Computed values

* EuGe2-type barium disilicide, ε_[1-100] = -1%, uniaxial: HSE06 hybrid DFT DOS near EF (about ±0.2 eV) 0.207 states/eV per atom, average Fermi velocity 6.749 10⁵ m/s
* MnTa2 (#139): r2SCAN meta-GGA DOS near EF (about ±0.2 eV) 0.343 states/eV per atom, average Fermi velocity 6.520 10⁵ m/s, G_VRH 111.5 GPa, Hill Young's modulus EH 288.9 GPa, single-crystal elastic constant C11 432.7 GPa, single-crystal elastic constant C12 122.5 GPa
* Mg4Pd3Au (R-3m): r2SCAN meta-GGA DOS near EF (about ±0.2 eV) 0.320 states/eV per atom
* Mn2S3 (R-3c), at 4.5 GPa: r2SCAN meta-GGA DOS near EF (about ±0.2 eV) 0.417 states/eV per atom, maximum local spin moment 2.680 μB
* tin(IV) selenide (#166), ε_[11-20] = +2%, uniaxial: vdW-DF-cx DOS near EF (about ±0.2 eV) 0.153 states/eV per atom, average Fermi velocity 2.451 10⁵ m/s, strain energy per atom 2.677 meV per atom, uniaxial stress σ (positive in tension) 1.562 GPa
* La2PdAuO6 (R-3): r2SCAN meta-GGA DOS near EF (about ±0.2 eV) 0.353 states/eV per atom
* BiO2Y2 (#139), under uniaxial strain of +3.6% in the [100] direction, other dimensions fixed: SCAN DOS near EF (about ±0.2 eV) 0.121 states/eV per atom
* Ag7Cu (#139): LDA (VWN) (remark: doubtful) DOS near EF (about ±0.2 eV) 0.241 states/eV per atom
* AsHgSb (#12): r2SCAN+D3(BJ) DOS near EF (about ±0.2 eV) 0.312 states/eV per atom, energy per atom referenced to the R3m structure 48.82 meV per atom
* Cl6In2NaTi (#148): BLYP DOS near EF (about ±0.2 eV) 0.725 states/eV per atom, spin polarisation near the Fermi level 100 %, maximum local spin moment 0.945 μB
* Ga4Pd3Sr2Zn (#115), at the lattice parameters of Sr2Au3ZnGa4: r2SCAN meta-GGA DOS near EF (about ±0.2 eV) 0.518 states/eV per atom, G_VRH 18.69 GPa, Hill Young's modulus EH 50.91 GPa, single-crystal elastic constant C11 98.18 GPa, single-crystal elastic constant C12 31.78 GPa, single-crystal elastic constant C13 53.27 GPa
* RuIr8 (I4/mmm), +3% uniaxial strain along [100], other dimensions held: r2SCAN meta-GGA DOS near EF (about ±0.2 eV) 0.860 states/eV per atom, strain energy per atom 25.58 meV per atom, uniaxial stress σ (positive in tension) 18.29 GPa